Computed values

With GGA-PBE, we obtain for LiMg2AlS4 [Pmn21] a total magnetic moment per atom of 0.00 μB/atom.